Calculated properties

hydroxylated anatase TiO2(001) surface (4.7 terminal OH/nm²), surface O atom (bonded to H and 2 Ti; 1.2 Å below the adsorbate-free surface's top heavy atom) beside intact adsorbed Hf(OMe)4, areal coverage of 0.78 per square nanometer
functional: PBEsol ΔSCF on r2SCAN+rVV10 geometries
remark: its lab check passed, but had no case like this; the real surface's full reconstruction is left out
O 1s core ionization energy (relative to the vacuum level of the surface with no adsorbate, calibrated using one experimental peak): 536.76 eV
O 1s core-level shift with respect to the substrate line: 1.08 eV

amorphous oxide with a metal composition of In:Ga:Zn = 2:1:3, H atom (of a hydroxyl; nearest O at 0.986 and 1.79 Å; its O has Ga at 1.94 Å (which has 4 O), Zn at 2.03 Å (4 O), Zn at 2.28 Å (5 O)) at interstitial H (charge -1; as a hydroxyl; nearest metals Zn at 2.4 Å, Ga at 2.4 Å, Zn at 2.4 Å, Zn at 2.7 Å and Ga at 3.1 Å)
functional: DFT (r2SCAN)
remark: such values missed their lab check, which had only other elements; a learned potential made the glass; it may ionize in a larger cell; metals trap two of the electrons, and in HSE06 such forms are almost never as stable as charge +1
²H NMR quadrupolar coupling parameter C_Q: 0.227 MHz
EFG tensor asymmetry: 0.04

α-quartz SiO2 (P3221), Zr on Si's site next to Zr on Si's site, net spin 1 μB at charge +1 and 0 μB at charge 0
functional: HISS
remark: it has rearranged away from the named sites; the pair isn't bound at some charges; such values missed their lab check
vertical emission energy for recombination of a conduction band electron with the defect in charge state +1: 5.20 eV
vertical valence-band-to-defect transition energy, initial charge +1: 3.77 eV

Ta on the Cu site at the (112)[1-10] symmetric tilt grain boundary in θ-CuAl2, Cu substitutional site, 1.5 Å off the boundary plane, 1 solute/0.83 nm²
functional: DFT (r2SCAN)
remark: not checked against measurements
solute segregation energy, referenced to a substitutional site in bulk CuAl2 (negative values favour segregation): -0.78 eV

antiparallel bilayer of CdCl2 on ZrSe2 with its upper layer shifted 7/12 of the cell's long diagonal from AbC CbA stacking, AbC AcB at 1/3, sites lettered bottom first, anions capitalized, common strained lattice
functional: r2SCAN+rVV10
remark: not checked against measurements
total energy relative to the AbC AcB stacking: 14.72 meV per unit cell
vertical separation between the closest atomic planes of neighboring layers: 3.189 angstrom
electrostatic potential difference (vacuum above minus vacuum below): 47.2 mV

shorted PbZr0.5Ti0.5O3-based FeCAP (P4mm phase, (001) orientation) with Al(001) electrodes, 16 cation planes thick, ending in (Zr,Ti)O2 below and PbO above, ordered alloy, fcc Al strained to fit the film, abrupt single-domain model, polarized away from the top interface, planes counted from the interface that the polarization points away from
functional: r2SCAN+rVV10
remark: not checked against measurements
out-of-plane polar off-centering of cations relative to anions in cation plane 1: 0.62 angstrom
out-of-plane polar off-centering of cations relative to anions in cation plane 2: 0.33 angstrom
out-of-plane polar off-centering of cations relative to anions in cation plane 3: 0.45 angstrom
out-of-plane polar off-centering of cations relative to anions in cation plane 4: 0.34 angstrom
out-of-plane polar off-centering of cations relative to anions in cation plane 5: 0.46 angstrom
out-of-plane polar off-centering of cations relative to anions in cation plane 6: 0.34 angstrom

theta-Al2O3 (C2/m), vacancy of O next to a vacancy of O, charge -1, spin 1/2, on the O site with 3 Al at a mean 1.83 Å and the O site with 3 Al at a mean 1.79 Å, about C1 symmetry, nucleus: Al with 3 O at 1.80 to 1.91 Å, 2.97 Å from the atom with the most spin
functional: hybrid DFT (HSE06)
remark: the isotropic part lacks core polarization
smallest-magnitude principal component of A(²⁷Al): 153 MHz
intermediate-magnitude principal component of A(²⁷Al): 158 MHz
largest-magnitude principal value of the ²⁷Al hyperfine tensor: 187 MHz

Ir(111)-(2×2)-O (θ = 1/4, fcc sites), C atom (in C2H7NSi; bonded to 3 H and N; one of 2 alike) of reacted SiH3(NMe2) (split into C2H7NSi (on Ir and O), H (on Ir) and OH (with O from the slab, with no bond to the surface)), areal coverage of 0.98 per square nanometer
functional: PBEsol ΔSCF on r2SCAN+rVV10 geometries
remark: its lab check passed, but had no case like this; other products may be lower
C 1s binding energy (referenced to the Fermi level, calibrated to one measured line): 284.85 eV